{"compound": "La2TaIr3Si4", "space_group": "P-4m2", "method": "DFT-r2SCAN", "real part of the dielectric function at 633 nm": 1.1, "dielectric loss factor ε″ at 633 nm wavelength": 17}
{"compound": "tetragonal yttrium nickel ruthenium silicide (YNiRuSi2)", "space_group": "I-4m2", "method": "DFT-r2SCAN", "real part of the dielectric function at 633 nm": -5.7, "dielectric loss factor ε″ at 633 nm wavelength": 18}
{"compound": "Zr3NiIrCuAl3", "space_group": "P-6", "method": "DFT-r2SCAN", "real part of the dielectric function at 633 nm": -1.6, "dielectric loss factor ε″ at 633 nm wavelength": 27}
{"compound": "Y8SiSe3S4", "space_group": "R-3m", "method": "DFT-r2SCAN", "real part of the dielectric function at 633 nm": -1.3, "dielectric loss factor ε″ at 633 nm wavelength": 3.6}
{"compound": "tetragonal yttrium iridium copper phosphide (Y2Ir4CuP3)", "space_group": "P-4m2", "method": "DFT-r2SCAN", "real part of the dielectric function at 633 nm": 8.9, "dielectric loss factor ε″ at 633 nm wavelength": 18}
{"compound": "cubic Y-Ag-Ga compound Y2AgGa", "space_group": "Fm-3m", "method": "DFT-r2SCAN", "real part of the dielectric function at 633 nm": -1.8, "dielectric loss factor ε″ at 633 nm wavelength": 17}
{"compound": "Sc5Pd2", "space_group": "Ibam", "method": "DFT-r2SCAN", "real part of the dielectric function at 633 nm": -3.1, "dielectric loss factor ε″ at 633 nm wavelength": 15}
{"compound": "Hf3NiPt2Zn3", "space_group": "P-62m", "method": "DFT-r2SCAN", "real part of the dielectric function at 633 nm": 3.6, "dielectric loss factor ε″ at 633 nm wavelength": 27}
{"compound": "Ba2ZnGe2", "space_group": "C2/m", "method": "DFT-r2SCAN", "real part of the dielectric function at 633 nm": 13, "dielectric loss factor ε″ at 633 nm wavelength": 22}
{"compound": "trigonal yttrium magnesium antimonide (YMg2Sb2)", "space_group": "P-3m1", "method": "r2SCAN+rVV10", "real part of the dielectric function at 633 nm": 10, "dielectric loss factor ε″ at 633 nm wavelength": 5.0}
{"compound": "cubic palladium gold boride (Pd12AuB4)", "space_group": "Im-3", "method": "DFT-r2SCAN", "real part of the dielectric function at 633 nm": -3.1, "dielectric loss factor ε″ at 633 nm wavelength": 22}
{"compound": "orthorhombic hafnium ruthenium boride (HfRuB4)", "space_group": "Cmmm", "method": "DFT-r2SCAN", "real part of the dielectric function at 633 nm": 6.2, "dielectric loss factor ε″ at 633 nm wavelength": 20}
{"compound": "hexagonal Zr-Ag-Bi compound Zr5AgBi3", "space_group": "P6_3/mcm", "method": "DFT-r2SCAN", "real part of the dielectric function at 633 nm": 2.3, "dielectric loss factor ε″ at 633 nm wavelength": 19}
{"compound": "tetragonal Zr-Ru-In compound Zr5Ru4In", "space_group": "P4/mmm", "method": "DFT-r2SCAN", "real part of the dielectric function at 633 nm": 3.1, "dielectric loss factor ε″ at 633 nm wavelength": 26}
{"compound": "Sc4Ag3Zn", "space_group": "P4/mmm", "method": "DFT-r2SCAN", "real part of the dielectric function at 633 nm": -2.3, "dielectric loss factor ε″ at 633 nm wavelength": 8.2}
{"compound": "hexagonal Ni-Pd compound Ni7Pd", "space_group": "P-6m2", "method": "DFT-r2SCAN", "real part of the dielectric function at 633 nm": -16, "dielectric loss factor ε″ at 633 nm wavelength": 21}
{"compound": "orthorhombic barium indium germanide (Ba3In2Ge2)", "space_group": "Immm", "method": "DFT-r2SCAN", "real part of the dielectric function at 633 nm": 8.6, "dielectric loss factor ε″ at 633 nm wavelength": 15}
{"compound": "PdPt6Zn5", "space_group": "Immm", "method": "DFT-r2SCAN", "real part of the dielectric function at 633 nm": -4.4, "dielectric loss factor ε″ at 633 nm wavelength": 21}
{"compound": "tetragonal Mn-Cu-Al compound Mn2CuAl3", "space_group": "P4/mmm", "method": "DFT-r2SCAN", "real part of the dielectric function at 633 nm": -1.9, "dielectric loss factor ε″ at 633 nm wavelength": 21}
{"compound": "tetragonal Sc-Ni-Zn compound Sc5Ni4Zn", "space_group": "P4/mmm", "method": "DFT-r2SCAN", "real part of the dielectric function at 633 nm": 0.03, "dielectric loss factor ε″ at 633 nm wavelength": 7.0}
{"compound": "tetragonal La-Pd-Au compound La2Pd2Au", "space_group": "P4/mbm", "method": "DFT-r2SCAN", "real part of the dielectric function at 633 nm": -2.9, "dielectric loss factor ε″ at 633 nm wavelength": 12}
{"compound": "hexagonal Ca-Au-Bi compound Ca2Au3Bi", "space_group": "P6/mmm", "method": "DFT-r2SCAN", "real part of the dielectric function at 633 nm": -3.4, "dielectric loss factor ε″ at 633 nm wavelength": 12}
{"compound": "monoclinic Ag-Zn-Ga compound Ag2Zn5Ga5", "space_group": "C2/m", "method": "DFT-r2SCAN", "real part of the dielectric function at 633 nm": -33, "dielectric loss factor ε″ at 633 nm wavelength": 28}
{"compound": "Cu3Au-type InMg3", "method": "DFT-r2SCAN", "real part of the dielectric function at 633 nm": -28, "dielectric loss factor ε″ at 633 nm wavelength": 16}
{"compound": "monoclinic Ca-Au-Ga compound Ca8AuGa2", "space_group": "C2/m", "method": "DFT-r2SCAN", "real part of the dielectric function at 633 nm": -5.7, "dielectric loss factor ε″ at 633 nm wavelength": 12}
{"compound": "monoclinic Ca-Au-In compound CaAu6In2", "space_group": "C2/m", "method": "DFT-r2SCAN", "real part of the dielectric function at 633 nm": -16, "dielectric loss factor ε″ at 633 nm wavelength": 22}
{"compound": "orthorhombic barium rhodium iridium nitride (Ba2RhIrN2)", "space_group": "Pmmm", "method": "DFT-r2SCAN", "real part of the dielectric function at 633 nm": -0.31, "dielectric loss factor ε″ at 633 nm wavelength": 4.5}
{"compound": "tetragonal Mg-Ag-Ga compound Mg3Ag2Ga", "space_group": "P4/mmm", "method": "DFT-r2SCAN", "real part of the dielectric function at 633 nm": -29, "dielectric loss factor ε″ at 633 nm wavelength": 16}
{"compound": "monoclinic barium calcium yttrium selenide (Ba2CaYSe4)", "space_group": "P2/m", "method": "r2SCAN+rVV10", "real part of the dielectric function at 633 nm": 3.0, "dielectric loss factor ε″ at 633 nm wavelength": 0.37}
{"compound": "BaMo6Te3S3", "space_group": "P-6", "method": "r2SCAN+rVV10", "real part of the dielectric function at 633 nm": 20, "dielectric loss factor ε″ at 633 nm wavelength": 7.2}
{"compound": "tetragonal Sc-Pd-Ga compound Sc2PdGa", "space_group": "P4/mmm", "method": "DFT-r2SCAN", "real part of the dielectric function at 633 nm": -3.2, "dielectric loss factor ε″ at 633 nm wavelength": 14}
{"compound": "monoclinic Ti-Pd-Pt compound TiPd4Pt", "space_group": "C2/m", "method": "DFT-r2SCAN", "real part of the dielectric function at 633 nm": -6.7, "dielectric loss factor ε″ at 633 nm wavelength": 37}